- SnNiCuPd (No. 216): PBEsol DOS within ~0.2 eV of EF 0.494 states/eV per atom, Fermi velocity averaged over the Fermi surface 7.110 10⁵ m/s
- ReMoS4, two-dimensional (2D) nanosheet: PBEsol DOS within ~0.2 eV of EF 0.546 states/eV per atom
- Al2Ga (No. 164): MS2 DOS within ~0.2 eV of EF 0.382 states/eV per atom
- Al5W2Ta3 (No. 123), on the lattice of Ta3W2Ru5: WC DOS within ~0.2 eV of EF 0.823 states/eV per atom
- Ta (No. 229): PBE DOS within ~0.2 eV of EF 1.351 states/eV per atom, Fermi velocity averaged over the Fermi surface 5.870 10⁵ m/s
- MnCoAl2 (P4/mmm): PBEsol DOS within ~0.2 eV of EF 0.650 states/eV per atom, Fermi velocity averaged over the Fermi surface 3.075 10⁵ m/s, spin polarization near the Fermi level -64.31 %, highest spin magnetic moment among all atomic sites 1.546 Bohr magnetons
- CoBr2, two-dimensional (2D) nanosheet, on the lattice of CoCl2: PBEsol DOS within ~0.2 eV of EF 1.762 states/eV per atom, spin polarization near the Fermi level -76.57 %, highest spin magnetic moment among all atomic sites 2.287 Bohr magnetons
- ZrHf3N4 (Cmmm): PBEsol DOS within ~0.2 eV of EF 0.305 states/eV per atom
- NaBi (P4/mmm): SCAN DOS within ~0.2 eV of EF 0.355 states/eV per atom, Fermi velocity averaged over the Fermi surface 11.35 10⁵ m/s
- Al2RhLi (No. 225): PBEsol DOS within ~0.2 eV of EF 0.369 states/eV per atom, Fermi velocity averaged over the Fermi surface 8.196 10⁵ m/s, direction-averaged ωp 7.193 eV, orientation-averaged ρλ product 8.310 10⁻¹⁶ Ω m²
- Tl2Ga2SbBi3 (Pm): PBEsol DOS within ~0.2 eV of EF 0.482 states/eV per atom
- LaTiAl4 (P6/mmm), +4.5% uniaxial strain along [11-20], other dimensions held: PBEsol DOS within ~0.2 eV of EF 0.697 states/eV per atom, E_strained − E_unstrained 19.20 meV/atom, tension-positive uniaxial stress 6.560 GPa
- GeSiCSn (No. 8), at 20 GPa: r2SCAN DOS within ~0.2 eV of EF 0.225 states/eV per atom
- FeMoB2 (No. 109): r2SCAN DOS within ~0.2 eV of EF 0.379 states/eV per atom, spin polarization near the Fermi level -16.14 %, highest spin magnetic moment among all atomic sites 2.157 Bohr magnetons
- W2Co3Ag (R-3m): optB88-vdW DOS within ~0.2 eV of EF 1.598 states/eV per atom, spin polarization near the Fermi level -37.45 %, highest spin magnetic moment among all atomic sites 0.903 Bohr magnetons
- TiAl (P4/nmm): PBEsol DOS within ~0.2 eV of EF 0.940 states/eV per atom, Fermi velocity averaged over the Fermi surface 3.263 10⁵ m/s
- anti-CdI2-type Ti2O (P-3m1), -3% biaxial strain in the (0001) plane: GFN1-xTB (tight binding) DOS within ~0.2 eV of EF 2.035 states/eV per atom, Fermi velocity averaged over the Fermi surface 0.772 10⁵ m/s, E_strained − E_unstrained 21.04 meV/atom, mean in-plane stress (negative in compression) -9.255 GPa
- NbMoSi4 (No. 38): BLYP DOS within ~0.2 eV of EF 0.597 states/eV per atom
- Nb2VZr2N5 (No. 160): WC (remark: doubtful) DOS within ~0.2 eV of EF 0.531 states/eV per atom
- Hg6Mo (No. 225): PBE (remark: doubtful) DOS within ~0.2 eV of EF 0.370 states/eV per atom
- NiPtGe2 (No. 26): WC DOS within ~0.2 eV of EF 0.303 states/eV per atom
- AlGa (No. 12), +1% biaxial strain in the (001) plane: r2SCAN (remark: doubtful: the k-mesh, or the interpolation on it, may be too coarse) DOS within ~0.2 eV of EF 0.356 states/eV per atom
- Al2Pd (No. 225): PBEsol DOS within ~0.2 eV of EF 0.380 states/eV per atom, Fermi velocity averaged over the Fermi surface 10.70 10⁵ m/s
- AgAs2 (No. 140): PBEsol DOS within ~0.2 eV of EF 0.379 states/eV per atom